Task: estimate the r2SCAN meta-GGA result for Zn17Sc2 in No. 166.
Answer: formation energy -0.21 eV per atom

Q: What does r2SCAN+rVV10 give for SnAgNaCl4 in No. 74?
A: The formation energy is -1.27 eV per atom.

Q: What does r2SCAN meta-GGA give for orthorhombic TiGd2O5?
A: The formation energy is -3.62 eV per atom.

Task: estimate the r2SCAN meta-GGA result for NiRhPtSn in F-43m.
Answer: formation energy -0.24 eV per atom

Q: What does r2SCAN meta-GGA give for Pt4Pd8La in No. 139?
A: The formation energy is -0.34 eV per atom.

Q: What does r2SCAN meta-GGA give for ZnRu2Nb in No. 225?
A: The formation energy is -0.33 eV per atom.

Q: What does r2SCAN meta-GGA give for Al4Y3 in No. 71?
A: The formation energy is -0.50 eV per atom.

Q: What does r2SCAN+U give for Mn2LiP3O10 in No. 11?
A: The formation energy is -2.49 eV per atom.

Task: estimate the r2SCAN+U result for CaW2O2(PO4)2 in Fddd.
Answer: formation energy -2.49 eV per atom

Task: estimate the r2SCAN+rVV10 result for Sr11AlSb9 in Iba2.
Answer: formation energy -1.22 eV per atom

Task: estimate the r2SCAN meta-GGA result for ReRa2KO6 in No. 14.
Answer: formation energy -2.42 eV per atom

Task: estimate the r2SCAN meta-GGA result for Zr5Si3P in No. 193.
Answer: formation energy -1.03 eV per atom

Task: estimate the r2SCAN meta-GGA result for LaMgZn in Pmma.
Answer: formation energy -0.22 eV per atom

Q: What does r2SCAN meta-GGA give for Ta2Eu3N6 in No. 139?
A: The formation energy is -1.42 eV per atom.

Q: What does r2SCAN+rVV10 give for Ba5AuP2O in Cmc21?
A: The formation energy is -1.44 eV per atom.

Q: What does r2SCAN meta-GGA give for SrPd2In3 in C2/m?
A: The formation energy is -0.62 eV per atom.

Q: What does r2SCAN meta-GGA give for BeAu3Sr in No. 129?
A: The formation energy is -0.52 eV per atom.

Q: What does r2SCAN meta-GGA give for In2Pt2Ce in No. 11?
A: The formation energy is -0.91 eV per atom.

Q: What does r2SCAN meta-GGA give for Zn2CuMg4 in No. 166?
A: The formation energy is -0.03 eV per atom.

Q: What does r2SCAN meta-GGA give for NiIrSi in Pnma?
A: The formation energy is -0.54 eV per atom.

Q: What does r2SCAN+rVV10 give for C4H8Br4O2Sn in No. 60?
A: The formation energy is -0.47 eV per atom.

Q: What does r2SCAN meta-GGA give for HgTlNaF6 in No. 102?
A: The formation energy is -2.09 eV per atom.

Q: What does r2SCAN+rVV10 give for CsKCd2BiSb in P3m1?
A: The formation energy is -0.45 eV per atom.

Q: What does r2SCAN+rVV10 give for Y4Sb2Te in No. 122?
A: The formation energy is -1.23 eV per atom.

Task: estimate the r2SCAN meta-GGA result for IrCoMnV in No. 47.
Answer: formation energy -0.34 eV per atom

Q: What does r2SCAN meta-GGA give for WNb2Ta5 in No. 55?
A: The formation energy is 0.03 eV per atom.

Task: estimate the r2SCAN+rVV10 result for V2PTe2 in R-3m.
Answer: formation energy -0.60 eV per atom

Q: What does r2SCAN+rVV10 give for BeLuRbSe3 in No. 63?
A: The formation energy is -1.61 eV per atom.

Task: estimate the r2SCAN+U result for PuCsHCl6 in No. 1.
Answer: formation energy -1.78 eV per atom

Task: estimate the r2SCAN+rVV10 result for AuAg2Ba6I3 in No. 12.
Answer: formation energy -1.00 eV per atom

Task: estimate the r2SCAN meta-GGA result for Nb3HfCa3N8 in No. 166.
Answer: formation energy -1.38 eV per atom

Task: estimate the r2SCAN meta-GGA result for LaYGa3 in Cmcm.
Answer: formation energy -0.79 eV per atom